Calculated properties

[rev-vdW-DF2] Ru(0001), with a quarter layer of O in hcp hollows (2×2), band of the antisymmetric Ru-O stretch of O bonded to four Ru (the lower in wavenumber of 2 such; one mode per cell) at the reacting site after the step RuCp2 → Ru(C5H5)* + C5H5*, 1.0 nm² cell (remark: such values missed their lab check in r2SCAN+rVV10; another conformer than in r2SCAN+rVV10; the product may have lower forms): harmonic frequency = 399 cm^-1
[PBEsol on r2SCAN geometries] hafnium nitride (space group Fm-3m), point defect Ge_{i} (remark: not checked against measurements; it pushes an atom of N off its site): heat of solution of Ge from bulk germanium = 8.68 eV
[r2SCAN+rVV10//rev-vdW-DF2] reaction Al(CH3CH(CH2)CH3)2* + Ni(tmeda)Cl2* → Al(CH3CH(CH2)CH3)2Cl* + Ni(tmeda)Cl* on Al/Ni-terminated NiAl(110), tmeda: tetramethylethylenediamine (remark: this method puts whole depositions too far uphill): ΔEr (each adsorbed species calculated separately) = -0.77 eV
[r2SCAN-D4/SMD//B3LYP-D4 with 12 explicit outer waters] the aqueous half-reaction [WOF(OH)2(H2O)2] + H⁺ + e⁻ ⇌ [WF(OH)3(H2O)2] (remark: the method's mean absolute error on like measurements is 0.30 V): standard reduction potential E° versus the standard hydrogen electrode = -1.20 V
[r2SCAN-D4/SMD//B3LYP-D4] aqueous cleavage of the Si-H bond of Si(OH)-H on an edge of a ten-atom cage cut from silicon and capped with H, as on a (100) face (a cluster model of silicon) by water (helped by NH3), 3 extra explicit H2O, [etchant] = 1 M, associative pathway (remark: this method missed its lab check; no saddle was found, so a constrained structure stands in for it): G(TS2) − G(separated reactants) for the Si–H bond-breaking step at 25 °C = 68.7 kJ/mol
[r2SCAN+rVV10] clean GaN(10-10) surface, Si atom (in H7NSi3; bonded to 2 H and N, and to N of the surface; one of 2 alike) of reacted trisilylamine (split into H7NSi3 (on N) and 2 × H (on Ga)), areal coverage of 1.01 per square nanometer (remark: other products may be lower): smallest bonded Si–H distance = 1.47 angstrom, longest Si–H bond length = 1.56 angstrom, r(Si-N) = 1.72 angstrom, bond length between adsorbate Si and surface N = 1.72 angstrom, vertical distance above the highest heavy atom of the adsorbate-free surface = 1.6 angstrom
[r2SCAN+rVV10//rev-vdW-DF2] solid Fe(C8H15N2O)2 (C8H15N2O has SMILES CC([O-])=C(C)N=NC(C)(C)C), crystal type: molecular, space group: P21, formula units per primitive cell: 6 (remark: the same calculation in rev-vdW-DF2 missed its lab check on differences between like compounds): sublimation energy at 0 K without ZPE = 133.8 kJ/mol, enthalpy of sublimation at 298 K, estimated as the static sublimation energy minus 2RT = 128.9 kJ/mol
[r2SCAN+rVV10] polar Pca2_1 Hf0.5Zr0.5O2(001) slab between the O faces of two IrO2(100) electrodes shorted together, 10 cation planes thick, ordered alloy, rutile IrO2 strained to fit the film, abrupt single-domain model, polarization counted from cubic fluorite, planes counted from the interface that the polarization points away from (remark: not checked against measurements; the film became distorted at an interface): out-of-plane component of the cation–anion relative polar displacement for cation layer 8 = 0.20 angstrom, out-of-plane component of the cation–anion relative polar displacement for cation layer 9 = 0.19 angstrom